Simulation summary

(EtCp)Ir(CO)2/(CH₃)₃CNH₂ thermal ALD process for Ir on Ir(111), doses: 10 Pa for 2 s then 100 Pa for 10 s, with 5 s purges
functional: a mean-field microkinetic model on optB88-vdW//rev-vdW-DF2 (worse than guessing on published processes)
remark: this model missed its lab check; the precursor already loosens a ligand as it lands; the model has no sink for the precursor's carbon, so any that stays limits growth; unlimited, CVD-like growth from an endless supply of gas, with solid C favoured
net GPC (Ir, 200 °C): 0.77 atoms/nm²
net GPC (Ir, 300 °C): 45 atoms/nm²
net GPC (Ir, 400 °C): 31 atoms/nm²